First-principles data

Gd(SeO3)Br (space group Pnma) by HSE06 hybrid DFT => computed band gap 5.54 eV
orthorhombic Sc2ZrAg (space group No. 44) by r2SCAN meta-GGA => imaginary part of the interband dielectric function at 3 eV 9.5, imaginary part of the interband dielectric function at 5 eV 4.3
orthorhombic Zr2TiNiIr2Al3 (space group No. 38), Ir-193 Mossbauer data by r2SCAN meta-GGA => Ir Mössbauer isomer shift with respect to iridium metal 1.59 mm/s
tetragonal Zr2Pt9Ge (space group No. 123) by r2SCAN meta-GGA => average Bader volume per Zr atom 11.3 Å^3, average Bader volume per Pt atom 17.3 Å^3, average Bader volume per Ge atom 12.6 Å^3
tetragonal Ca2MgPt4Sn3 (space group No. 115) by r2SCAN meta-GGA => imaginary part of the interband dielectric function at 0.5 eV 92, imaginary part of the interband dielectric function at 0.75 eV 50, imaginary part of the interband dielectric function at 1 eV 29, imaginary part of the interband dielectric function at 1.25 eV 21, imaginary part of the interband dielectric function at 1.5 eV 17, imaginary part of the interband dielectric function at 2 eV 8.3
monoclinic Tl2Sn3Se6 (space group No. 12) by r2SCAN+rVV10 => reflectance (λ = 450 nm) 37 %, reflectance (λ = 550 nm) 35 %, reflectance (λ = 633 nm) 33 %, reflectance (λ = 650 nm) 33 %
monoclinic Cs2RbVO4 (space group No. 11) by r2SCAN meta-GGA => average Bader volume per Cs atom 36.5 Å^3, average Bader volume per Rb atom 25.5 Å^3, average Bader volume per V atom 7.6 Å^3, average Bader volume per O atom 18.9 Å^3
monoclinic Zn2MnWO6 (space group No. 14) by r2SCAN+U => AFM–PM transition temperature T_N 8.6 K, mean-field ordering temperature 12 K, Curie–Weiss temperature -16 K, bandwidth of the spin-wave dispersion 1.4 meV, maximum spin-wave velocity 0.93 km s⁻¹, velocity of the slowest spin waves 0.38 km s⁻¹
orthorhombic SrAl4S7 (space group No. 31) by r2SCAN shifted to the HSE06 gap => refractive index in the long-wavelength limit 2.12, ε_∞ 4.48, refractive index n (λ = 589 nm) 2.18, long-wavelength Δn 0.025, birefringence Δn at 589 nm 0.028, Abbe coefficient 24
tetragonal Mg4InBi (space group No. 123) by r2SCAN meta-GGA => In 5s orbital occupancy per atom 1.6, In 5s-band center vs. E_F (occupied states) -6.15 eV, In 5p orbital occupancy per atom 4.3, In 5p-band center vs. E_F (occupied states) -1.99 eV, Bi 6s orbital occupancy per atom 1.9, Bi 6s-band center vs. E_F (occupied states) -11.58 eV
MnVO4·H2O (space group C2/c) by r2SCAN+U => hole effective mass at 8° from [101] 3.1 m₀, b-axis hole effective mass 4.8 m₀, hole effective mass at 13° from [10−1] 14 m₀
tetragonal BaCaBi (space group No. 139) by r2SCAN+rVV10 (remark: metallic, and in good metals electrons carry most of the heat) => ratio of bulk modulus to shear modulus 1.40, longitudinal wave speed c_L 3.26 km s⁻¹, S-wave velocity V_S 1.97 km s⁻¹, average speed of sound 2.18 km s⁻¹, Debye temperature 191 K, minimum lattice thermal conductivity κ_min 0.35 W/m·K
KCoNpN3 (space group P-1) by HSE06 hybrid DFT => computed minimum direct energy gap 0.68 eV
cubic Yb3InC (space group No. 221) by r2SCAN meta-GGA => computed E_g^SOC 0.00 eV
orthorhombic AuTaTe5 (space group No. 63) by r2SCAN+rVV10 => intraband plasma frequency 3.74 eV, root-mean-square Fermi velocity 7.05 ×10⁵ m/s, ρ_0 × λ 26.9 ×10⁻¹⁶ Ω m², minimum plasma frequency 1.02 eV, Drude plasma energy (maximum over directions) 4.95 eV, ρλ product along the best axis 15.3 ×10⁻¹⁶ Ω m²
orthorhombic gallium vanadate (space group No. 30) by r2SCAN meta-GGA => Ga 4s orbital occupancy per atom 0.5, VBM-referenced center of mass of the occupied Ga 4s partial DOS -5.89 eV, Ga 4p orbital occupancy per atom 0.7, VBM-referenced center of mass of the occupied Ga 4p partial DOS -3.95 eV, V 3d orbital occupancy per atom 2.8, VBM-referenced center of mass of the occupied V 3d partial DOS -3.57 eV
K6HF5 (space group C2/m) by r2SCAN meta-GGA => hole effective mass at 5° from [10−1] 20 m₀, b-axis hole effective mass 23 m₀, hole effective mass at 5° from [101] 29 m₀
orthorhombic GdRuC2 (space group No. 63) by r2SCAN meta-GGA => density of states at the Fermi energy 0.47 per eV per atom
orthorhombic LiCuMgS2 (space group No. 49) by r2SCAN meta-GGA => average volume per atom 19.2 A^3/atom
AcFePH (space group P4/nmm) by r2SCAN meta-GGA => imaginary part of the interband dielectric function at 0.5 eV 18, imaginary part of the interband dielectric function at 0.75 eV 13, imaginary part of the interband dielectric function at 1 eV 8.8, imaginary part of the interband dielectric function at 1.25 eV 9.4, imaginary part of the interband dielectric function at 1.5 eV 12, imaginary part of the interband dielectric function at 2 eV 12
orthorhombic C4H8N2O5 (space group No. 62) by r2SCAN+rVV10 => m_e* 3.60 m₀
tetragonal Sc5Al2As (space group No. 140) by r2SCAN meta-GGA => intraband plasma frequency 1.79 eV, root-mean-square Fermi velocity 2.04 ×10⁵ m/s, ρ_0 × λ 33.7 ×10⁻¹⁶ Ω m², minimum plasma frequency 1.78 eV, Drude plasma energy (maximum over directions) 1.83 eV, ρλ product along the best axis 33.3 ×10⁻¹⁶ Ω m²
hexagonal ScGaAl (space group No. 194) by r2SCAN meta-GGA => elastic stiffness C11 195 GPa, elastic stiffness C12 54.0 GPa, elastic stiffness C13 53.8 GPa, elastic stiffness C33 126 GPa, elastic stiffness C44 85.4 GPa
rhombohedral CaIn2As2O7 (space group No. 155) by HSE06 hybrid DFT => computed band gap 4.19 eV